DFT results

Ta segregated at the fcc Ir Σ5 (210)[001] symmetric tilt GB, substitutional (Ir replaced), solute loading 3.03 atoms per nm² | LAK + Landauer transport (remark: the same calculation in r2SCAN missed its lab check on pure metals' clean boundaries; may not be converged) | segregation-induced change in GB specific resistance: 0.227 fΩ m² | ASR (area-specific resistance): 0.712 fΩ m² | average probability of electron reflection: 59.0 % | Landauer–Büttiker conductance per unit area: 0.8281 ×10¹⁵ S/m²
O3 on the clean wurtzite ZnO(10-10) surface, molecular adsorption, coverage 0.75 nm⁻² | rev-vdW-DF2//r2SCAN+rVV10 (remark: the gap nearly closes, so it's sensitive to the cell and method) | adsorption energy, defined as E(adsorbate/surface) − E(surface) − E(free adsorbate): -0.96 eV
ZrO2:Ge (18.8 cat%) in the monoclinic P21/c phase, σ = 0, single SQS configuration, Zr26Ge6O64 | r2SCAN+rVV10 (remark: the monoclinic phase is strongly distorted) | mean Born effective charge on Ge atoms: 4.30 e | mean Born effective charge on Zr atoms: 5.26 e | mean Born effective charge on O atoms: -2.54 e
dried amorphous SiO2, with strained, exposed Si and 1.4 free OH per nm², reaction Si2H6 → SiH2(SiH3)* + H* (opening one of the surface's Si-O bonds), 1.45 nm² cell, gas at 10 Pa | transition-state theory on optB88-vdW//r2SCAN+rVV10 (remark: r2SCAN+rVV10 missed its lab check on sticking probabilities; a lower, reacted state exists; one patch of a glass that a learned potential made; the slab has a lower form) | k_B T² d ln k/dT for the reaction from the adsorbed state at 250 °C: 0.47 eV | base-10 logarithm of the unimolecular rate constant from the adsorbed state in s⁻¹ at 250 °C: 6.2 | log10 k_r (reverse reaction, k_r in s⁻¹) at 250 °C: -2.3 | log10(forward TOF / s⁻¹) at 250 °C, without the back reaction: 0.5
a-InGaZnO4 (cooling rate 270 K/ps), O atom (bonded to 2 Ga and 2 Zn at 1.90 to 2.10 Å), pristine, quenched model 8 | DFT (r2SCAN) (remark: such values missed their lab check; a learned potential made the glass) | C_Q(¹⁷O): -2.09 MHz | EFG asymmetry parameter η: 0.10
TiCl4 adsorbed on hydroxylated α-Al2O3(0001) with 15.3 × 10¹⁴ bridging OH per cm², molecular adsorption, coverage 0.73 nm⁻² | RPA@PBEsol//r2SCAN+rVV10 (remark: not checked against measurements) | adsorption energy, defined as E(adsorbate/surface) − E(surface) − E(free adsorbate): -0.87 eV
anatase TiO2 (I41/amd), Mg on Ti's site | DFT (r2SCAN) (remark: this charge state isn't settled) | Bader charge on Mg for defect charge state q = +2: 1.76 e | Bader charge on Mg for defect charge state q = +1: 1.76 e | Bader charge on Mg for defect charge state q = -2: 1.76 e
H-terminated AlN(000-1), reaction H(g) + H* → H2(g) (abstraction by a radical) at a surface N atom, H adatoms at 0.75 per surface atom, 1.00 nm² cell | rev-vdW-DF2//r2SCAN+rVV10 (remark: r2SCAN+rVV10 missed its lab check on barriers) | energy barrier measured from the adsorbed state: 0.20 eV | relative energy of the transition state (zero = separated reactants): 0.08 eV | backward barrier from the adsorbed products: 0.23 eV | overall activation energy, largest rise from any state to a later one, with desorption included: 0.20 eV